Compound	Symmetry	System	Theory	Remark	DOS within ~0.2 eV of E_F [states/eV per atom]
CuZnSe2	R3m	(11-20) surface, 3.9 Å film	DFT (r2SCAN)	-	0.797
orthorhombic CoTe₂	-	-	DFT-PBE	doubtful	0.706